Computed values

Within HSE06 hybrid DFT, a nanosheet of MoSeTe (space group #6) (1 ML) is found to have a theoretical E_gap of 1.84 eV.
Within DFT (PBE), the (110) face of W₂MoSi₆ (space group #69) (3.9 Å slab) is found to have an average nearest-neighbor distance of 2.389 angstrom, a film thickness t from the outermost nuclear positions of 3.909 angstrom and a minimum distance between any two atoms of 2.330 angstrom.
A nanosheet of molybdite (molybdenum trioxide) (2-layer) was studied in DFT-LDA, where its ionisation energy equals 8.73 eV. Experiment gives MoO3 (Pnma) an ionisation energy of 9.5 eV.
Within revPBE, the (11-20) face of Al₄P₂AsSb (space group #160) (6.1 Å slab) (remark: doubtful: it includes the strain energy of another functional's geometry) is found to have a γ_surf of 0.66 J m-2.
The (010) face of SnGeSi₄ (space group #44) (hydrogen-terminated film, 8.0 Å thick) was studied in DFT (PBEsol), where its theoretical minimum direct band gap equals 0.786 eV.
The (110) face of B11 ZrAg (space group #129) (7.3 Å slab) was studied in DFT (PBEsol), where its γ_surf equals 1.68 J m-2.
The (110) surface of Zn3SO2 (space group Cmc21) (10.2 Å film) was studied in AM05, where its ionisation energy equals 6.29 eV.
A sheet of orthorhombic GeS (space group Pnma) (1 layer) was studied in MACE-MPA-0 (machine-learned potential) (remark: doubtful: it includes the strain energy of another functional's geometry), where its formation enthalpy equals -0.24 eV per atom.
Na₃In (space group #225) was studied in DFT (PBE), where its K0 equals 14 GPa.
The (100) surface of Sr4CuCoN4 (space group C2/m) (12.4 Å film) was studied in DFT (PBE) (remark: doubtful: it includes the strain energy of another functional's geometry), where its γ_surf equals 0.69 J m-2.
Within HSE06@PBE, the (111) face of calcium chloride (CaCl₂) (space group #225) (11.5 Å slab) is found to have an ionisation energy of 8.31 eV.
TiCrAlC (space group P-3m1) was studied in MACE-MPA-0 (machine-learned potential), where its VRH shear modulus G equals 113.7 GPa, its isotropic Young's modulus in the Voigt–Reuss–Hill (VRH) scheme equals 282.7 GPa, its C11 equals 309.9 GPa, its C12 equals 103.9 GPa, its C13 equals 108.5 GPa and its C33 equals 403.4 GPa.
Within Tersoff (force field), the (11-20) surface of C3Si (space group R3m) (8.5 Å film) is found to have a γ_surf of 0.77 J m-2.
Within HSE06@PBE, a nanosheet of boron nitride (BN) (space group #42) (3-layer) is found to have a theoretical E_gap of 5.13 eV. In the lab, BN (hexagonal, P63/mmc) shows a band gap of 5.9 eV (monolayer, 298 K, approximate value).
An In atom occupying a Zn lattice site in MgCdZnTe₃ (space group #156) (1-in-4 replacement) was studied in mBJ (remark: doubtful: the moment doesn't fit the electron count, so bands are partly filled on this k-mesh), where its theoretical max. energy gap near EF equals 1.204 eV and its theoretical highest occupied to lowest unoccupied eigenvalue gap equals 0.000 eV.
Within DFT (PBE), the (11-20) face of TiBi₂AlO₆ (space group #148) (11.1 Å slab) (remark: doubtful: it includes the strain energy of another functional's geometry) is found to have a γ_surf of 0.37 J m-2.